Calculated properties

We ran HSE06 on Mg in an interstitial position in 2H-molybdenum disulfide (space group P6$_3$/mmc, hexagonal) and found that its nearest-neighbor Mg-S distance (charge state +2) is 2.48 Å, its nearest-neighbor Mg-S distance (charge state +1) is 2.48 Å and its nearest-neighbor Mg-S distance (charge state 0) is 2.47 Å.
When Mg in an interstitial position in greenockite (cadmium sulfide) is calculated with HSE06, the nearest-neighbor Mg-S distance (charge state +2) is 2.59 Å.